| compound | case | method | remark | result |
|---|---|---|---|---|
| cubic YAG(110) grown on orthorhombic Pb2OClF(001) | - | r²SCAN+rVV10 with HSE06 band edges | - | ΔEv (Y3Al5O12 relative to Pb2OClF) 0.00 eV; ΔEc (Y3Al5O12 relative to Pb2OClF) 2.91 eV |
| cubic boron arsenide (110) on top of fluorite calcium fluoride (111) | - | r²SCAN+rVV10 | - | work of separation W_sep 0.63 J/m²; shortest film–substrate distance 1.47 Å; interface dipole Δ 1.92 eV |
| Ni3In on amorphous ZrO2 | - | r²SCAN | a learned potential made the glass; this method failed a lab check: effective work function on HfO₂ | effective work function (EWF) 4.059 eV |
| Zn0.6875Mg0.3125S0.625Te0.375–Zn0.4375Cd0.5625S heterointerface (substrate: GaAs(001)) | - | HSE06 + spin-orbit coupling | - | ΔEc (Zn0.4375Cd0.5625S relative to Zn0.6875Mg0.3125S0.625Te0.375) -0.713 eV; ΔEv (Zn0.6875Mg0.3125S0.625Te0.375 relative to Zn0.4375Cd0.5625S) 1.069 eV; computed band gap of Zn0.6875Mg0.3125S0.625Te0.375 2.154 eV; computed band gap of Zn0.4375Cd0.5625S 2.510 eV |
| tetragonal cadmium tin arsenide (110) grown on tetragonal AlInAs2(112) [zincblende (110)], fit 2 | - | HSE06 | not checked against measurements | ΔEv (CdSnAs2 relative to AlInAs2) 0.26 eV; ΔEc (CdSnAs2 relative to AlInAs2) -0.97 eV |
| interface between CuZn(110) and wurtzite-structured zinc oxide (10−10) | - | r²SCAN+rVV10 | - | film–substrate separation 2.12 Å |
| pentamolybdenum trisilicide/diamond(100) metal-semiconductor junction | - | r²SCAN | - | interfacial energy 4.27 J/m² |
| bismuth/germanium(110) metal-semiconductor junction | - | r²SCAN with HSE06 band edges | - | electron Schottky barrier 0.64 eV; hole Schottky barrier 0.02 eV |
| cubic cobalt disilicide (110) on top of α-SnWO4(010) | - | r²SCAN+rVV10 | this method failed a lab check: work of separation | work of separation W_sep 0.63 J/m² |
| monoclinic Ba3P14(10-1) grown on trigonal tin disulfide (0001) | - | r²SCAN+rVV10 with HSE06 band edges | - | ΔEv (Ba3P14 relative to SnS2) 0.58 eV; ΔEc (Ba3P14 relative to SnS2) 0.73 eV |
| monolayer phosphorene stacked on monolayer molybdenum sulfide selenide | - | r²SCAN+rVV10 | - | Eb 18.79 meV/Å^2; interfacial distance 3.387 Å; interface dipole Δ -0.034 eV |
| Fd-3m Si(111) on I41/amd ScPO4(100) | - | r²SCAN+rVV10 | - | shortest film–substrate distance 1.83 Å |
| hexagonal hafnium(0001) on top of cubic hafnium oxide (111) | - | r²SCAN+rVV10 | this method failed a lab check: work of separation | work of separation W_sep 2.10 J/m² |
| Cmcm Y3Ge4(001) on R-3m B6P(01-12) | - | r²SCAN+rVV10 | this method failed a lab check: work of separation | work of separation W_sep 2.52 J/m² |
| scandium diboride/gallium nitride (000-1) metal-semiconductor junction | - | r²SCAN with HSE06 band edges | this method failed its lab check | electron Schottky barrier -1.00 eV; hole Schottky barrier 4.15 eV |
| PbZr0.5Sn0.5O3–lanthanum scandate heterointerface (substrate: PbZr0.5Sn0.5O3(001)) | - | a dielectric-dependent hybrid + spin-orbit coupling | - | ΔEv (PbZr0.5Sn0.5O3 relative to LaScO3) 0.694 eV; computed band gap of PbZr0.5Sn0.5O3 3.577 eV; computed band gap of LaScO3 6.103 eV |
| C2/m Y2Si2O7(110) on Pnma InSbS3(001) | - | r²SCAN+rVV10 | - | work of separation W_sep 0.35 J/m²; shortest film–substrate distance 2.24 Å; interface dipole Δ -0.26 eV |
| F_i at the TiC(111)/4H-SiC(000-1) interface | 3.05×10¹⁴ cm⁻² | r²SCAN | a lone dopant may differ; an idealized interface; this method failed its lab check on Si and Ge | ΔΦBn (doped − undoped) 0.72 eV |
| largely disordered BaTi/a-Al2O3 gate stack, with 7 O/nm² at the interface | - | r²SCAN | a learned potential made the glass | separated-electrode WF 2.565 eV |
| Pmmn Cu3Sn(100) on Pnma SnSe(100) | - | r²SCAN+rVV10 | - | shortest film–substrate distance 2.73 Å; interface dipole Δ 0.41 eV |
| cubic lanthanum hexaboride (111) on top of monoclinic CaGa4O7(110) | - | r²SCAN+rVV10 | - | shortest film–substrate distance 1.52 Å; interface dipole Δ -0.11 eV |
| L12 trinickel silicide (110) on top of cubic aluminum arsenide (110) | - | r²SCAN+rVV10 | - | shortest film–substrate distance 2.25 Å; interface dipole Δ -0.41 eV |
| Zn0.375Cd0.625S0.6875Te0.3125–indium phosphide heterointerface (substrate: InP(110)) | - | HSE06 + spin-orbit coupling | - | ΔEv (Zn0.375Cd0.625S0.6875Te0.3125 relative to InP) -0.106 eV; computed band gap of Zn0.375Cd0.625S0.6875Te0.3125 1.497 eV; computed band gap of InP 1.384 eV |
| tetragonal lanthanum oxybromide (001) on top of fcc platinum(100) | - | r²SCAN+rVV10 | this method missed its lab check | optical dielectric constant of the film along the surface normal 4.26 |